Simulation summary

DFT (PBEsol) gives SnTi2BaS6 in P4/mmm an average volume per atom of 21 Å^3/atom.
DFT (r2SCAN) gives Y4LaAs5 in R-3m an E_f of -1.8 eV/atom.
DFT (PBE) predicts that MoNbS3Se in P-6m2 (remark: doubtful: the average over energy may be far from the value at the Fermi level itself, and can even change the other way) has a density of states within about 0.4 eV of the Fermi energy of 0.370 states/eV per atom.
DFT (LDA) predicts that baddeleyite-type TaNO (biaxially strained by -0.8% in the (010) plane) has a longest N bond length in the first coordination shell of 2.124 Å and a lattice strain perpendicular to the (010) planes of 0.583 %.
DFT (PBEsol) gives rock-salt TiN in Fm-3m (biaxially strained by -0.75% in the (110) plane) a density of states within about 0.2 eV of the Fermi energy of 0.413 states/eV per atom and a mean carrier speed at the Fermi energy of 7.173 10⁵ m/s.
AM05 predicts that Fe3Pd4Ni2Si3 in P-3m1 has a spin polarisation near the Fermi level of -55.43 % and a largest atomic spin magnetic moment of 2.786 μB.
DFT (PBE) predicts that wurtzite AlAs has a calculated direct gap E_g,dir of 1.767 eV. When AlAs (zincblende, F-43m) is measured, the smallest direct gap is 2.95 eV (300 K).
DFT (r2SCAN) predicts that Al2CoRu in P4/mmm has a density of states within about 0.2 eV of the Fermi energy of 0.465 states/eV per atom and a mean carrier speed at the Fermi energy of 4.569 10⁵ m/s.